Mo (bcc) grain boundary (Σ3, twist, (110) plane) with Sb solute, substituted for Mo where the boundary is most open, one solute atom per 0.84 nm² of grain boundary / r²SCAN (remark: this method missed its lab check) / segregation energy from a substitutional site in bulk Mo (negative if bound): -0.13 eV